Calculated properties

## La5Ge3 (P63/mcm)
DFT-PBEsol results
spin moment of lanthanum: 0.00 μB

## C15 LaRu2 (Fd-3m)
DFT-PBE results
spin moment of lanthanum: 0.00 μB
spin moment of ruthenium: 0.00 μB